First-principles data

Formula	System	Theory	Remark	Relative change in lattice parameter c on relaxing the cell [%]	Lattice strain perpendicular to the c axis upon cell relaxation [%]	Relative change in lattice parameter per unit dopant concentration [Å^3]	Calculated lattice-strain contribution to the doping-induced band gap change [eV]
InGaZnO4 (R3m) with Hf on 4% of the In sites (4.9×10²⁰ cm⁻³)	crystal with Ga and Zn in separate layers, periodic array of neutral dopants, at the undoped r2SCAN lattice, site symmetry 3m	r²SCAN	not checked against measurements; another form is close in energy, and other methods may prefer it	0.083	0.050	1.25	-0.008
substitutionally Cl-doped Zn₂SnO₄ (P₄₁₂₂) (3.12% of O sites, 1.5×10²¹ cm⁻³)	periodic array of neutral dopants, site beside 3 Zn and 1 Sn, at the undoped r2SCAN lattice, site symmetry 1	r²SCAN	not checked against measurements	0.758	0.871	5.40	-0.101